| Formula | Space group | Case | experiment | Method | Remark | Surface energy [J/m²] |
|---|---|---|---|---|---|---|
| PdNiBi2 | P-3m1 | (11-20) surface, 6.4 Å film | - | GGA-PBEsol | - | 1.05 |
| rock-salt lutetium monobismuthide | - | (001) surface, 6.1 Å thick | - | GGA-PBEsol | - | 0.56 |
| Mn | Fm-3m | (111) surface, 14.2 Å film | - | MACE-MPA-0 (machine-learned potential) | - | 2.20 |
| Sn2SSe | R-3m | (11-20) surface, 4.2 Å film | - | r²SCAN | - | 0.09 |
| alpha-copper indium selenide | - | (110) surface, 8.3 Å thick | - | SevenNet-l3i5+D3(BJ) (machine-learned potential) | - | 0.55 |
| CdSr | Pm-3m | (110) surface, 16.9 Å thick | - | GGA-PBEsol | - | 0.60 |
| cubic boron monophosphide | - | (110) surface, 9.6 Å thick | - | PET-OMAD-S (machine-learned potential) | - | 2.25 |
| HfCaSi2 | Amm2 | (010) surface, 8.0 Å thick | - | rVV10 | doubtful: it includes the strain energy of another functional's geometry | 1.58 |
| copper(II) oxide (CuO) | P42/mmc | (101) surface, 5.1 Å thick | - | GGA-PBEsol | doubtful: it includes the strain energy of another functional's geometry | 1.04 |
| Ni4VZr | C2/m | (100) surface, 3.9 Å thick | - | GGA-PBEsol | - | 2.54 |
| HfWN2 | P-6m2 | (11-20) surface, 8.8 Å film | - | SevenNet-l3i5 (machine-learned potential) | - | 1.42 |
| α-quartz SiO2 | P3221 | (0001) surface, 7.3 Å film | SiO2 (quartz, P3121): mean surface energy 0.78 J/m² (powder) | Vashishta (force field) | - | 0.35 |
| SnPb4Se5 | I4/mmm | (100) surface, 8.6 Å thick | - | GGA-PBE | doubtful: it includes the strain energy of another functional's geometry | 0.25 |
| Mo2Nb | Fmmm | (100) surface, 7.9 Å thick | - | RPBE | doubtful: it includes the strain energy of another functional's geometry | 3.04 |
| Zn3Cd2S3Te2 | R3m | (11-20) surface, 6.3 Å thick | - | GGA-PBE | - | 0.19 |
| β-brass (ZnCu) | Pm-3m | (110) surface, 12.4 Å thick | - | GGA-PBE | doubtful: it includes the strain energy of another functional's geometry | 1.05 |
| ZnMgO2 | P4/mmm | (110) surface, 17.0 Å thick | - | r²SCAN | - | 0.95 |
| Zn3SeTe2 | P3m1 | (11-20) surface, 4.3 Å film | - | r²SCAN | - | 0.26 |
| Nb2TaN3 | P-6m2 | (11-20) surface, 4.4 Å thick | - | PET-OMat-S (machine-learned potential) | - | 2.65 |
| VLaLiO4 | P4/nmm | (100) surface, 7.6 Å thick | - | GGA-PBE | - | 0.72 |
| gold (Au) | Im-3m | (111) surface, 16.2 Å thick | Au (fcc, Fm-3m): mean surface energy 1.4 J/m² | DFT-LDA | doubtful: it includes the strain energy of another functional's geometry | 1.85 |
| SnHfO4 | Cmmm | (100) surface, 10.2 Å thick | - | MACE-MPA-0 (machine-learned potential) | - | 0.95 |
| niobium monophosphide (NbP) | I41md | (110) surface, 10.6 Å thick | - | PET-MAD-S 1.6 (machine-learned potential) | - | 2.21 |
| IrPd2NiGe2 | P-4m2 | (001) surface, 6.4 Å film | - | PET-OMat-S (machine-learned potential) | - | 1.08 |
| SnCuAg2 | P21/m | (010) surface, 9.3 Å thick | - | GGA-PBE | - | 0.63 |
| marcasite-type ruthenium diantimonide | Pnnm | (100) surface, 12.0 Å thick | - | revTPSS | doubtful: it includes the strain energy of another functional's geometry | 1.91 |
| beta-molybdenum monoboride | - | (001) surface, 10.7 Å thick | - | DFT-LDA | - | 4.10 |
| PdNiBiSb | P3m1 | (11-20) surface, 8.3 Å film | - | PET-OMat-S (machine-learned potential) | - | 0.70 |
| MgCdTe2 | R3m | (11-20) surface, 7.0 Å film | - | CHGNet 0.3.0 (machine-learned potential) | - | 0.15 |
| GaInPAs | R3m | (11-20) surface, 6.2 Å thick | - | DFT-LDA | doubtful: it includes the strain energy of another functional's geometry | 0.84 |
| InSc2Y2N5 | I4/mmm | (110) surface, 9.5 Å thick | - | PET-MAD-S 1.6 (machine-learned potential) | - | 1.08 |
| PbIn | C2/m | (010) surface, 13.7 Å thick | - | GGA-PBEsol | - | 0.46 |